Computed values

Zn on C's site in 3C-SiC (F-43m) (charge +1, 3 unpaired electrons) was studied in r2SCAN + T-matrix (remark: not checked against measurements; the defect's scattering is probably a little low; a weak resonance can come from the cell's size; leaves out scattering by the defect's spin or reorientation), where its resonant phonon-scattering frequency equals 4.2 THz.